Calculations on one impact of a neutral 5 eV Ar atom on (0001)-oriented graphite (incident angle 45° (0° = normal), undeflected path 1.26 Å from one C and 0.43 Å from a second, both in the top layer, sample at 0 K, depths referenced to the topmost host atom, negative outward) with r²SCAN molecular dynamics (remark: the total energy wasn't well conserved; one trajectory, not a mean) yield an E_kin,slab(t = 98.8 fs) of 1.03 eV, an E_kin,slab(t = 117 fs) of 0.89 eV, an E_kin,slab(t = 135.2 fs) of 0.73 eV, an E_kin,slab(t = 153.3 fs) of 1.14 eV and an E_kin,slab(t = 194.9 fs) of 1.48 eV.